DFT results

Within r2SCAN, an O atom (neighbours Ga at 1.86 Å (which has 4 O), Ga at 1.94 Å (4 O), In at 2.06 Å (5 O); 2.79 Å from the defect) at interstitial H (charge -1; as H on metal; nearest metals Ga at 1.6 Å, Zn at 1.7 Å, Ga at 3.1 Å, Ga at 3.1 Å and Ga at 3.1 Å) in low-density a-InGaZnO4 (ρ = 5.53 g/cm³) (remark: such values missed their lab check; a learned potential made the glass; usually not the lowest form at this charge) is found to have a ¹⁷O quadrupolar coupling constant C_Q of 3.97 MHz and a quadrupolar asymmetry parameter ηQ of 0.24.